Simulation summary

ScMg₅ (Cmmm) / r²SCAN / interband ε2 (3 eV): 10 / interband ε2 (5 eV): 1.8